DFT results

formula  symmetry  case  functional  remark  result
CH₂C(ads) on Ru(0001)  -  -  r2SCAN+rVV10//rev-vdW-DF2  the same calculation in rev-vdW-DF2 missed its lab check  formation energy (against CH4(g) and H2(g)) 1.44 eV
InGaZnO₄ (amorphous, low density, 4.75 g/cm³)  -  In atom (bonded to 5 O at 2.13 to 2.16 Å), no defects, quench #5  r2SCAN with semicore states  such values missed their lab check, which had only other elements; a learned potential made the glass  quadrupole coupling C_Q of ¹¹⁵In 235 MHz
glassy Ga₂O₃  -  O vacancy (charge +1; the missing O was bonded to 2 Ga; nearest metals Ga at 1.8 Å, Ga at 1.9 Å, Ga at 2.6 Å, Ga at 3.6 Å and Ga at 3.6 Å)  LAK on r2SCAN geometries  not checked against measurements; a learned potential made the glass; the structure isn't a minimum in HSE06; this form is never the stable one in HSE06  standard deviation of the whole ESR pattern from In, Ga and H hyperfine splittings 84.3 mT; standard deviation of the whole ESR pattern from In, Ga and H hyperfine splittings (without the nucleus that adds most) 8.7 mT; participation ratio of the spin (as a share of a cell of about 180 atoms) 0.030
AlMe3 adsorbed on 4H-SiC(0001), with one OH on each top Si atom  -  associative (non-dissociative) adsorption at 1.02 nm⁻²  RPBE-D3//r2SCAN+rVV10  not checked against measurements; an idealized termination; counts from the monomer, though the vapour can be largely dimers  adsorption energy (negative if bound) -0.57 eV
Si(100)-(2×1), with one NH2 and one H on each dimer, and every NH2 on the same side of the row  -  surface N atom (bonded to H and Si, and to Mo of the adsorbate; donating an H bond to N; 0.1 Å below the adsorbate-free surface's top heavy atom) beside the adsorbed product of the step N-H* + MoO2Cl2 → N-MoO2Cl* + HCl, coverage 0.85 per nm²  r2SCAN+rVV10  the product may have lower forms  bond length N-H 1.03 Å; bond length N-Si 1.77 Å; bond length N-Mo (to the adsorbate) 1.91 Å; hydrogen-bond length from H to its acceptor (donated to N) 2.23 Å
CH3I adsorbed on Ni-terminated δ-Ni2Si(100) (axes b < a < c)  -  -  r2SCAN+rVV10//rev-vdW-DF2  the same calculation in rev-vdW-DF2 missed its lab check  adsorption energy (negative if bound) -1.31 eV; formation energy (against CH4(g), HI(g) and H2(g)) -0.57 eV
a-SiO₂ with an OH site density of 4.1 sites/nm²  -  reaction Ru(chd)(CO)3 → Ru(chd)(CO)2* + CO (Ru(chd)(CO)3 = tricarbonyl(1,3-cyclohexadiene)ruthenium) at a full inhibitor layer of acetic acid (bound by AcOH + OH* → C2H3O2* + H2O; 3.4 per nm²), less one molecule per cell,, in-plane cell area 1.45 nm²  optB88-vdW//r2SCAN+rVV10  not checked against measurements; one patch of a glass that a learned potential made; the slab has a lower form  transition-state energy (relative to the separated reactants) 0.61 eV; activation barrier (from the adsorbed state) 1.47 eV; shift of the transition-state energy by the inhibitor (inhibited less uninhibited surface, each at its best site) 0.02 eV; reaction energy (from the separated reactants to the adsorbed products) 0.47 eV; reaction energy (from the separated reactants to the separated products) 0.67 eV
an extra Al atom in amorphous Y2O3  -  charge +3, Fermi level at mid-gap, mean over cells' lowest sites  PBEsol on r2SCAN geometries  not checked against measurements; a learned potential made the glass; the glass settled further in some cells  solution energy (against bulk Al) -3.27 eV; solution energy (against a free Al atom) -7.07 eV
the reaction MoO(C6H6)* → MoO* + C6H6* on Mo(110)  -  -  harmonic transition-state theory on optB88-vdW//rev-vdW-DF2  the same calculation in rev-vdW-DF2 missed its lab check on barriers; the saddle has no imaginary mode on a rigid slab  log10 of the forward rate constant in s⁻¹ (200 °C) 6.6; log10 of the forward rate constant in s⁻¹ (300 °C) 7.7; log10 of the forward rate constant in s⁻¹ (400 °C) 8.4; log10 of the backward rate constant in s⁻¹ (300 °C, per site at unit coverages) 9.4
removal of a neutral OH fragment from GeCl(OH)₃⁺ in vacuum to leave GeCl(OH)₂⁺  -  -  ωB97M-V//ωB97X-D3(BJ)  not checked against measurements  dissociation energy at 0 K 1.26 eV
gas-phase reaction Mo(N(CH3)2)4 → Mo(CH3NCH2)(N(CH3)2)2 + HN(CH3)2  -  -  CCSD(T)//PBE0-D3(BJ)  not checked against measurements  reaction enthalpy at 298 K 157.1 kJ/mol
monolayer α-In₂Se₃  -  at -4% biaxial strain, in a form that is polar, but stacked as AbBaC, on the polar form's lattice  PBEsol  not checked against measurements  energy relative to the polar form 17.25 meV per 5-atom cell
shorted MIM structure with rhodium-terminated RhAl(001) plates and a (001)-oriented P4mm PbTiO₃ insulator  -  ferroelectric thickness 17 cation layers, TiO₂ terminal planes, CsCl-structure RhAl contacts strained to match the film, ideally abrupt interfaces, one domain  TASK on r2SCAN+rVV10 geometries  the same calculation in r2SCAN+rVV10 missed its lab check; the electrode is strained by up to 7.8%; carriers spilled into the film in r2SCAN+rVV10, so barriers and fields reflect a pinned band edge, not the interface; includes any change in the interface's bonding  change in the electron barrier on polarization switching (pointing away from the electrode minus toward it) 1.30 eV
SiCl₄ on an otherwise clean W(110) surface  -  associative (non-dissociative) adsorption at 0.88 nm⁻²  r2SCAN+rVV10  at best metastable, as a reacted form is lower in r2SCAN+rVV10  net Bader charge on the adsorbate -0.13 e; work function change on adsorption -0.96 eV
third activated complex of the reaction in which HCl splits the germanium–oxygen bond of Ge(OH)F₂-OGe(OH)₃ (a cluster mimicking GeO₂) in aqueous solution  -  3 further explicit waters, etchant at 1 mol/L, its parts already together, associative path; at this point: 2 H transfers  B3LYP-D4/C-PCM  -  Ge-O distance (bond to the leaving group) 1.946 Å; magnitude of the imaginary frequency 482 cm-1
reactant complex of the gas-phase oxidative addition Ru(tmm)(CO)2 + CH4 → RuH(CH3)(tmm)(CO)2  -  singlet; tmm: trimethylenemethane  r2SCAN-D4//ωB97X-D3(BJ)  not checked against measurements  enthalpy at 298 K relative to the separated reactants -35.3 kJ/mol
Cl in place of one Ni atom in the top plane of the ferromagnetic Ni(111) surface  -  Cl does not stay on-site when relaxed  RPBE on rescaled rev-vdW-DF2 geometries  the same calculation in rev-vdW-DF2 missed its lab check on pure metals; metastable, as the impurity lies lower away from the site  substitution energy (Cl taken from gaseous HCl minus ½ H2, Ni returned to ferromagnetic solid Ni) -0.03 eV; segregation energy (from the like site 4.0 Å deep, negative if this site is favored) -3.52 eV
aqueous-phase H₂O₂ oxidation of the Si(OH)₃-SiH₃ cluster model of Si at its Si-Si bond  -  alternative path (not the lowest found) via multi-step oxidation, 4 extra explicit waters, 1 M etchant  ωB97M-V/C-PCM//B3LYP-D4  this method missed its lab check  Gibbs energy barrier at 25 °C (largest rise from the reactants or any minimum reached first) 96.3 kJ/mol
non-polar orthorhombic HfO₂ (space group Pbcn) doped with 3.12 cat.% Co and charge-balanced by oxygen vacancies on 1.56% of oxygen sites  -  fully relaxed, single Hf₃₁CoO₆₃ SQS  HSE06 on r2SCAN+rVV10 geometries  not checked against measurements  energy relative to the polar Pca21 phase 14.1 meV per formula unit
β-Si₃N₄  P6₃/m, hexagonal  point defect P_Si  r2SCAN with HSE06 band edges  an unsure finite-size correction; the host's gap may be too narrow; this method missed its lab check  transition level above valence band (-1/-3) 5.04 eV; transition level below conduction band (-1/-3) 0.73 eV
amorphous W2C  -  without spin  r²SCAN  not checked against measurements; a learned potential made the glass  density 16.52 g/cm³; density of states at the Fermi level 0.44 states/(eV atom)
dissociation of surface-bound cyclo[CCHCHCHCHCH] into cyclo[CCCHCHCHCH]* and H* on RuAl(100) terminated by Al  -  -  rev-vdW-DF2  this method missed its lab check  activation barrier from the adsorbed reactant 1.25 eV
aqueous equilibrium [Al(H2O)6]³⁺ + C6H6NO6³⁻ ⇌ [Al(C6H6NO6)(H2O)2] + 4 H2O  -  ligand, in any protonation state: nitrilotriacetate  PBE0-D3(BJ)/SMD//B3LYP-D4 with 12 explicit outer waters  the same calculation in ωB97M-V/SMD missed its lab check; the method's mean absolute error on like measurements is 2.2 log units  log10 of the binding constant at 25 °C 26.2
perovskite KTaO3  -  (001) film at +2% biaxial strain, space group Amm2  HSE06 on r2SCAN+rVV10 geometries  not checked against measurements  computed band gap 3.82 eV
OH-terminated m-HfO₂(1̄11) (terminal OH: 2.3 nm⁻², bridging OH: 2.3 nm⁻²)  -  surface O atom (bonded to 3 Hf, and to Al of the adsorbate; 1.3 Å below the adsorbate-free surface's top heavy atom) beside intact adsorbed AlMe2(OiPr), adsorbed at an areal density of 0.76/nm²  HSE06 ΔSCF on r2SCAN+rVV10 geometries  its lab check passed, but had no case like this  core-level O 1s binding energy (from the vacuum level of the adsorbate-free surface, calibrated to one measured line) 535.17 eV; core-level O 1s binding-energy shift (relative to the substrate's own line) -0.02 eV
clean c-TaN(100) with a distorted structure  -  surface Ta atom (bonded to 5 N, and to O of the adsorbate; 0.6 Å below the adsorbate-free surface's top heavy atom) beside reacted acetic acid (split into C2H3O (on Ta) and OH (on Ta)), adsorbed at an areal density of 0.65/nm²  r2SCAN on r2SCAN+rVV10 geometries  the thin slab distorts; the surface is metastable, as it has a lower form; other products may be lower  Bader charge of Ta (ground state) 2.01 e; Bader charge of Ta (with the core hole, counting its charge) 1.52 e
bare Si(100), with buckled dimers (p(2×2)) versus amorphous SiO2 with 4.1 OH per nm²  -  initial uptake of BCl3 with no inhibitor, precursor at 10 Pa  transition-state theory on r2SCAN+rVV10 (no better than guessing on published processes)  this method missed its lab check on sticking probabilities; first steps on ideal surfaces, not a film's selectivity; one patch of a glass that a learned potential made; the slab has a lower form; this approach missed its lab check on selectivity; uptake on bare Si may be too high  log10 of the uptake rate on bare Si over that on SiO2 (400 °C) 0.4
monoclinic ZrO2(010) between TiN(001) electrodes with 5.5 more O per nm²  -  Zr atom (bonded to 7 O at 2.12 to 2.38 Å; 3.3 Å into the monoclinic ZrO2(010) from the electrode's outer plane) in a stack  LAK ΔSCF on r2SCAN geometries  atoms' shifts narrowly missed their lab check; one small model of the interface; a final state screened by an electron from the metal, up to 1 eV under the poorly screened one; the oxide's binding energies are probably too high  difference of the Zr 3d binding energy from that of gaseous ZrF4 (the solid's counted from the Fermi level, and the gas's from the vacuum level) -8.80 eV
a-InGaZnO (In:Ga:Zn = 2:1:2)  -  O atom (bonded to 2 In and 1 Zn; 3.53 Å from the defect) at interstitial H (charge +1; as a hydroxyl; nearest metals In at 2.6 Å, Zn at 2.7 Å, In at 2.7 Å, In at 2.7 Å and In at 2.8 Å)  r²SCAN  not checked against measurements; a learned potential made the glass; without the cell's charged background, about 0.2 eV higher per unit of positive charge; with the core hole its sign may differ  initial-state O 1s binding-energy shift (relative to its element's mean in the defect-free film) -0.41 eV; initial-state O 1s binding-energy shift (relative to the same atom without the defect) 0.09 eV
HCHO on a clean germanium (100) surface, p(2×2) reconstruction with asymmetric (buckled) dimers  -  associative (non-dissociative) adsorption at 0.78 nm⁻²  r2SCAN+rVV10  -  deformation energy of the surface 0.52 eV; deformation energy of the adsorbate 2.13 eV; interaction energy of the deformed adsorbate and surface -4.05 eV; nonlocal dispersion term of the adsorption energy -0.15 eV; zero-point energy change on adsorption 0.10 eV; highest harmonic wavenumber of the adsorbate 3063 cm-1
ZrSiO4  I41/amd  vacancy of Si, charge -3, spin 1/2, about Cs symmetry, nucleus: O with 2 Zr at 1.91 to 1.98 Å, 2.62 Å from the atom with the most spin  HSE06  this charge is never the stable one  isotropic ¹⁷O hyperfine coupling a -6.85 MHz; axial ¹⁷O hyperfine coupling b (A∥ = a + 2b) -3.03 MHz; quadrupole coupling eQVzz/h of ¹⁷O 1.93 MHz; field-gradient asymmetry η 0.02; net spin on the atom (in its Voronoi cell) 0.014 electrons; net s spin on the atom (in its PAW sphere) 0.001 electrons
uncovered (111) face of rhodium  -  O atom (bonded to C, and to Rh of the surface; accepting an H bond from O) of intact adsorbed hexafluoroacetylacetone (enol), adsorbed at an areal density of 1.01/nm²  PBEsol ΔSCF on r2SCAN+rVV10 geometries  its lab check passed, but had no case like this  core-level O 1s binding energy (from the Fermi level, calibrated to one measured line) 530.58 eV